{"compound": "CsZnP", "space_group": "P63/mmc, no. 194", "method": "TASK", "electron effective mass m* [m_0]": 0.40}